Simulation summary

According to r²SCAN-D4/SMD//B3LYP-D4, the aqueous cleavage of the Ge-Ge bond of Ge(GeH3)3-GeH3 (a cluster model of germanium) by water (helped by H3PO4) (3 further explicit waters, etchant at 1 mol/L, direct path with no adduct) (remark: this method missed its lab check) has a Gibbs energy of the reactant complex relative to the separated reactants (25 °C) of 26.9 kJ/mol, a Gibbs energy of the first transition state relative to the separated reactants (Ge-O forms and Ge-Ge breaks, 25 °C) of 182.2 kJ/mol and a Gibbs energy of the intermediate relative to the separated reactants (with the bond broken and a new group on the center, 25 °C) of 165.1 kJ/mol.